Calculated properties

Task: estimate the r²SCAN+rVV10 shifted to the HSE06 gap result for Th(SO4)2·9H2O in P21/m.
Answer: onset of direct absorption at 1 per μm 7.50 eV, computed onset above band gap 0.05 eV, onset of direct absorption at 10 per μm 7.64 eV, direct absorption at 589 nm 0.00 per μm and efficiency of an ideal solar cell 0.5 μm thick by direct absorption 0.0 %

Task: estimate the r²SCAN+rVV10 shifted to the HSE06 gap result for La3MnGaSe7 in P63.
Answer: onset of direct absorption at 1 per μm 2.84 eV, computed onset above band gap 0.20 eV, onset of direct absorption at 10 per μm 3.18 eV, direct absorption at 589 nm 0.00 per μm and efficiency of an ideal solar cell 0.5 μm thick by direct absorption 6.0 %

Q: What does r²SCAN+rVV10 shifted to the HSE06 gap give for CsNbSBr4 in C2?
A: The onset of direct absorption at 1 per μm is 2.88 eV, the computed onset above band gap is 0.18 eV, the onset of direct absorption at 10 per μm is 3.31 eV, the direct absorption at 589 nm is 0.00 per μm and the efficiency of an ideal solar cell 0.5 μm thick by direct absorption is 5.6 %.

Q: What does r²SCAN+rVV10 shifted to the HSE06 gap give for Cs2LiCuCl4 in Fddd?
A: The onset of direct absorption at 1 per μm is 4.74 eV, the computed onset above band gap is 0.29 eV, the onset of direct absorption at 10 per μm is 5.76 eV, the direct absorption at 589 nm is 0.00 per μm and the efficiency of an ideal solar cell 0.5 μm thick by direct absorption is 0.0 %.

Task: estimate the r²SCAN+rVV10 shifted to the HSE06 gap result for C4H14O6P2Sn in P21/c.
Answer: onset of direct absorption at 1 per μm 7.31 eV, computed onset above band gap 0.22 eV, onset of direct absorption at 10 per μm 7.47 eV, direct absorption at 589 nm 0.00 per μm and efficiency of an ideal solar cell 0.5 μm thick by direct absorption 0.0 %

Q: What does r²SCAN shifted to the HSE06 gap give for Ga2GeO5 in Pnnm?
A: The onset of direct absorption at 1 per μm is 4.86 eV, the computed onset above band gap is 0.39 eV, the onset of direct absorption at 10 per μm is 5.89 eV, the direct absorption at 589 nm is 0.00 per μm and the efficiency of an ideal solar cell 0.5 μm thick by direct absorption is 0.0 %.

Task: estimate the r²SCAN shifted to the HSE06 gap result for Li4GeTcO6 in C2.
Answer: onset of direct absorption at 1 per μm 3.46 eV, computed onset above band gap 0.11 eV, onset of direct absorption at 10 per μm 3.70 eV, direct absorption at 589 nm 0.00 per μm and efficiency of an ideal solar cell 0.5 μm thick by direct absorption 1.3 %

Q: What does r²SCAN+U shifted to the HSE06 gap give for chromium orthoniobate in C2/m?
A: The onset of direct absorption at 1 per μm is 4.40 eV, the computed onset above band gap is 0.12 eV, the onset of direct absorption at 10 per μm is 4.79 eV, the direct absorption at 589 nm is 0.00 per μm and the efficiency of an ideal solar cell 0.5 μm thick by direct absorption is 0.0 %.

Q: What does r²SCAN shifted to the HSE06 gap give for NaErO2 in R-3m (remark: 4f levels left out)?
A: The onset of direct absorption at 1 per μm is 5.90 eV, the computed onset above band gap is 0.02 eV, the onset of direct absorption at 10 per μm is 6.53 eV, the direct absorption at 589 nm is 0.00 per μm and the efficiency of an ideal solar cell 0.5 μm thick by direct absorption is 0.0 %.

Task: estimate the r²SCAN shifted to the HSE06 gap result for K3Al(PO4)2 in C2/m.
Answer: onset of direct absorption at 1 per μm 8.17 eV, computed onset above band gap 1.14 eV, onset of direct absorption at 10 per μm 9.02 eV, direct absorption at 589 nm 0.00 per μm and efficiency of an ideal solar cell 0.5 μm thick by direct absorption 0.0 %

Task: estimate the r²SCAN shifted to the HSE06 gap + spin-orbit coupling result for C10H10BiN11 in Cmc21.
Answer: onset of direct absorption at 1 per μm 3.68 eV, computed onset above band gap 0.04 eV, onset of direct absorption at 10 per μm 3.86 eV, direct absorption at 589 nm 0.00 per μm and efficiency of an ideal solar cell 0.5 μm thick by direct absorption 0.6 %

Task: estimate the r²SCAN shifted to the HSE06 gap result for Cd2InPaO6 in R3.
Answer: onset of direct absorption at 1 per μm 4.52 eV, computed onset above band gap 0.98 eV, onset of direct absorption at 10 per μm 4.97 eV, direct absorption at 589 nm 0.00 per μm and efficiency of an ideal solar cell 0.5 μm thick by direct absorption 0.0 %

Task: estimate the r²SCAN+U shifted to the HSE06 gap result for Ra4CoRe2O12 in R-3m.
Answer: onset of direct absorption at 1 per μm 3.09 eV, computed onset above band gap 0.31 eV, onset of direct absorption at 10 per μm 3.37 eV, direct absorption at 589 nm 0.00 per μm and efficiency of an ideal solar cell 0.5 μm thick by direct absorption 3.7 %

Task: estimate the r²SCAN+rVV10 shifted to the HSE06 gap result for (H3O)2UF6 in C2/m.
Answer: onset of direct absorption at 1 per μm 6.28 eV, computed onset above band gap 2.58 eV, onset of direct absorption at 10 per μm 7.09 eV, direct absorption at 589 nm 0.00 per μm and efficiency of an ideal solar cell 0.5 μm thick by direct absorption 0.0 %

Task: estimate the r²SCAN+rVV10 shifted to the HSE06 gap result for dysprosium tribromide in C2/m (remark: 4f levels left out).
Answer: onset of direct absorption at 1 per μm 5.23 eV, computed onset above band gap 0.40 eV, onset of direct absorption at 10 per μm 5.44 eV, direct absorption at 589 nm 0.00 per μm and efficiency of an ideal solar cell 0.5 μm thick by direct absorption 0.0 %

Task: estimate the r²SCAN shifted to the HSE06 gap result for K3CrH7 in Fmm2.
Answer: onset of direct absorption at 1 per μm 4.90 eV, computed onset above band gap 0.26 eV, onset of direct absorption at 10 per μm 6.09 eV, direct absorption at 589 nm 0.00 per μm and efficiency of an ideal solar cell 0.5 μm thick by direct absorption 0.0 %

Task: estimate the r²SCAN+rVV10 shifted to the HSE06 gap result for Li3Tl3MgCl8 in R-3m.
Answer: onset of direct absorption at 1 per μm 4.02 eV, computed onset above band gap 1.18 eV, onset of direct absorption at 10 per μm 4.11 eV, direct absorption at 589 nm 0.00 per μm and efficiency of an ideal solar cell 0.5 μm thick by direct absorption 0.0 %

Task: estimate the r²SCAN+rVV10 shifted to the HSE06 gap result for Pb2HgO2Br2 in C2/m.
Answer: onset of direct absorption at 1 per μm 3.44 eV, computed onset above band gap 0.44 eV, onset of direct absorption at 10 per μm 3.97 eV, direct absorption at 589 nm 0.00 per μm and efficiency of an ideal solar cell 0.5 μm thick by direct absorption 1.5 %

Task: estimate the r²SCAN shifted to the HSE06 gap result for ScMo2O7F in P2/c.
Answer: onset of direct absorption at 1 per μm 4.53 eV, computed onset above band gap 0.57 eV, onset of direct absorption at 10 per μm 4.77 eV, direct absorption at 589 nm 0.00 per μm and efficiency of an ideal solar cell 0.5 μm thick by direct absorption 0.0 %

Task: estimate the r²SCAN+rVV10 shifted to the HSE06 gap result for CaC2O4·3H2O in P-1.
Answer: onset of direct absorption at 1 per μm 5.76 eV, computed onset above band gap 0.32 eV, onset of direct absorption at 10 per μm 6.44 eV, direct absorption at 589 nm 0.00 per μm and efficiency of an ideal solar cell 0.5 μm thick by direct absorption 0.0 %

Task: estimate the r²SCAN+rVV10 shifted to the HSE06 gap result for RbF·2H2O in Pmc21.
Answer: onset of direct absorption at 1 per μm 7.45 eV, computed onset above band gap 0.36 eV, onset of direct absorption at 10 per μm 8.71 eV, direct absorption at 589 nm 0.00 per μm and efficiency of an ideal solar cell 0.5 μm thick by direct absorption 0.0 %

Q: What does r²SCAN shifted to the HSE06 gap + spin-orbit coupling give for RbPaO2S in P4mm?
A: The onset of direct absorption at 1 per μm is 3.20 eV, the computed onset above band gap is 0.20 eV, the onset of direct absorption at 10 per μm is 3.58 eV, the direct absorption at 589 nm is 0.00 per μm and the efficiency of an ideal solar cell 0.5 μm thick by direct absorption is 2.5 %.

Task: estimate the r²SCAN shifted to the HSE06 gap result for Li2MgW2O8 in P-1.
Answer: onset of direct absorption at 1 per μm 5.29 eV, computed onset above band gap 0.13 eV, onset of direct absorption at 10 per μm 5.34 eV, direct absorption at 589 nm 0.00 per μm and efficiency of an ideal solar cell 0.5 μm thick by direct absorption 0.0 %

Task: estimate the r²SCAN+U shifted to the HSE06 gap result for CdZnNi2F8 in Cmmm.
Answer: onset of direct absorption at 1 per μm 6.38 eV, computed onset above band gap 0.99 eV, onset of direct absorption at 10 per μm 6.76 eV, direct absorption at 589 nm 0.00 per μm and efficiency of an ideal solar cell 0.5 μm thick by direct absorption 0.0 %

Q: What does r²SCAN shifted to the HSE06 gap give for LiTaTe3O12 in P1?
A: The onset of direct absorption at 1 per μm is 3.92 eV, the computed onset above band gap is 0.43 eV, the onset of direct absorption at 10 per μm is 4.35 eV, the direct absorption at 589 nm is 0.00 per μm and the efficiency of an ideal solar cell 0.5 μm thick by direct absorption is 0.3 %.

Task: estimate the r²SCAN+rVV10 shifted to the HSE06 gap result for C14H10BrMnN2O3S in P-1.
Answer: onset of direct absorption at 1 per μm 3.16 eV, computed onset above band gap 0.02 eV, onset of direct absorption at 10 per μm 3.35 eV, direct absorption at 589 nm 0.00 per μm and efficiency of an ideal solar cell 0.5 μm thick by direct absorption 3.0 %

Task: estimate the r²SCAN+rVV10 shifted to the HSE06 gap result for K6MnS4 in P63mc.
Answer: onset of direct absorption at 1 per μm 2.84 eV, computed onset above band gap 0.06 eV, onset of direct absorption at 10 per μm 4.25 eV, direct absorption at 589 nm 0.00 per μm and efficiency of an ideal solar cell 0.5 μm thick by direct absorption 6.5 %

Q: What does r²SCAN+U shifted to the HSE06 gap give for Na3CoGa3O8 in R-3m?
A: The onset of direct absorption at 1 per μm is 3.35 eV, the computed onset above band gap is 0.40 eV, the onset of direct absorption at 10 per μm is 3.57 eV, the direct absorption at 589 nm is 0.00 per μm and the efficiency of an ideal solar cell 0.5 μm thick by direct absorption is 2.1 %.

Task: estimate the r²SCAN shifted to the HSE06 gap result for Fr3CuF6 in P-1.
Answer: onset of direct absorption at 1 per μm 4.13 eV, computed onset above band gap 0.00 eV, onset of direct absorption at 10 per μm 4.13 eV, direct absorption at 589 nm 0.00 per μm and efficiency of an ideal solar cell 0.5 μm thick by direct absorption 0.0 %

Task: estimate the r²SCAN+rVV10 shifted to the HSE06 gap result for CsBiZn2Cl8 in R-3.
Answer: onset of direct absorption at 1 per μm 4.72 eV, computed onset above band gap 0.17 eV, onset of direct absorption at 10 per μm 4.94 eV, direct absorption at 589 nm 0.00 per μm and efficiency of an ideal solar cell 0.5 μm thick by direct absorption 0.0 %

Q: What does r²SCAN shifted to the HSE06 gap give for Li2ZnW2O8 in P-1?
A: The onset of direct absorption at 1 per μm is 5.17 eV, the computed onset above band gap is 0.30 eV, the onset of direct absorption at 10 per μm is 5.35 eV, the direct absorption at 589 nm is 0.00 per μm and the efficiency of an ideal solar cell 0.5 μm thick by direct absorption is 0.0 %.

Q: What does r²SCAN shifted to the HSE06 gap + spin-orbit coupling give for K2SrPa2O7 in I4/mmm?
A: The onset of direct absorption at 1 per μm is 5.15 eV, the computed onset above band gap is 0.47 eV, the onset of direct absorption at 10 per μm is 5.97 eV, the direct absorption at 589 nm is 0.00 per μm and the efficiency of an ideal solar cell 0.5 μm thick by direct absorption is 0.0 %.